Computed values

Crystal  Case  Functional  Remark  Segregation energy from a substitutional site in bulk MoSi2 (negative if bound) (most stable site) [eV]
Cl substituting for Mo at the (112)[1-10] symmetric tilt grain boundary in C11b MoSi2  one solute atom per 0.82 nm²  r2SCAN meta-GGA  not checked against measurements; the solute relaxes over 1 Å off that site  -2.13